## monoclinic Zr4RhSi4 in #12
the RPA on formation and cohesion (on PBEsol's orbitals) results
remark: from hcp Zr
formation energy from exact exchange plus RPA correlation (EXX+RPA): -1.00 eV/atom

## rock-salt NaF in #225
DFT-r2SCAN results
shear modulus: 35.5 GPa
Young modulus: 88 GPa
expt.: shear modulus 31 GPa (polycrystal, 298 K), Young's modulus 77 GPa (cubic, 293 K, polycrystal average from single-crystal data)